{"formula": "TlRbBr3", "sg": "#12", "xc": "r²SCAN+rVV10", "magnetic moment [μB/atom]": 0.00}
{"formula": "Zn4TeS3", "sg": "#215", "xc": "r²SCAN+rVV10", "magnetic moment [μB/atom]": 0.00}